Computed values

| compound | space group | case | method | remark | result |
|---|---|---|---|---|---|
| 4H-silicon carbide | - | vanadium-on-Si substitution adjacent to a H interstitial defect, 4H polytype, charge -1, spin 1/2, on the hexagonal site of Si, about Cs symmetry, nucleus: V with 1 H at 1.66 Å and 4 C at 1.97 to 2.07 Å, part of the defect and with the most spin | PBEsol on HSE06 geometries | a mean over unlike nuclei or directions | spin density integrated over the atom's Voronoi cell 0.862 electrons |
| ferroelectric orthorhombic hafnium oxide | - | Ti–O complex (Ti_Hf–O_i), charge -1, spin 1/2, about C1 symmetry, nucleus: Hf with 8 O at 2.08 to 2.46 Å, 2.09 Å from the atom with the most spin | DD-PBE0 on HSE06 geometries | this charge is never the stable one; the electron may be partly the host's own | spin density integrated over the atom's Voronoi cell -0.012 electrons |
| baddeleyite (zirconia) | - | La–Ta complex (La_Zr–Ta_Zr), charge -1, spin 1/2, about C1 symmetry, nucleus: Zr with 7 O at 2.05 to 2.27 Å, 3.41 Å from the atom with the most spin | PBEsol on HSE06 geometries | - | spin density integrated over the atom's Voronoi cell 0.019 electrons |
| diamond cubic silicon | - | Au–In complex (Au_Si–In_Si), charge 0, spin 1, about C3v symmetry, nucleus: In with 3 Si at 2.54 Å and 1 Au at 2.75 Å, part of the defect, 2.75 Å from the atom with the most spin | HSE | the ground state is unsure | spin density integrated over the atom's Voronoi cell 0.015 electrons; l = 0 projected spin population in the atom's PAW sphere -0.004 electrons; p contribution to the site's PAW-sphere spin magnetisation 0.017 electrons; d-orbital spin population in the atom's PAW sphere 0.018 electrons |
| ordered Hf0.5Zr0.5O2 | Pc | Al–N complex (Al_Hf–N_O), polar orthorhombic phase, Hf and Zr in alternate (001) planes, charge +1, spin 1/2, on the O site with 2 Hf and 1 Zr at a mean 2.11 Å, about C1 symmetry, nucleus: Hf with 7 O at 2.08 to 2.29 Å, 3.13 Å from the atom with the most spin | HSE | - | spin density integrated over the atom's Voronoi cell 0.008 electrons; l = 0 projected spin population in the atom's PAW sphere 0.001 electrons; p contribution to the site's PAW-sphere spin magnetisation 0.001 electrons; d-orbital spin population in the atom's PAW sphere 0.006 electrons |